Simulation summary

Formula & Symmetry & Case & Theory & Remark & Result \\
\hline
Ca$_{3}$PdCu & P2$_{1}$/m & - & DFT-r2SCAN & - & a-axis length 7.894 Å; lattice parameter b 4.220 Å; c lattice constant 8.337 Å; D$_{calc}$ 3.717 g/cm3; average nearest-neighbour interatomic distance 2.874 Å; angle β between the conventional lattice vectors a and c 111.0 deg \\
Pd5AgSn3 & P63/mcm & - & DFT-r2SCAN & - & a-axis length 7.946 Å; c lattice constant 5.628 Å \\
Ra$_{2}$YOsO$_{6}$ & Fm$\bar{3}$m & Cs incorporated on the Ra sublattice, 1/8 substitution & DFT-r2SCAN & not the ground state & a-axis length 8.457 Å; average bond length at the dopant site (12 nearest neighbors) 3.064 Å; relative change in volume per atom -0.138 % \\
Sc2Hf2N3 & P-1 & - & DFT-r2SCAN & - & a-axis length 3.199 Å; lattice parameter b 5.526 Å; c lattice constant 5.565 Å \\